Calculations on Fe2 O4 Si1 in No. 62 with HSE06 hybrid DFT yield a calculated E_g^dir of 3.08 eV.

Calculations on La3Ni3Sb4 in I-43d with r2SCAN meta-GGA yield a ΔE_f of -0.91 eV/atom.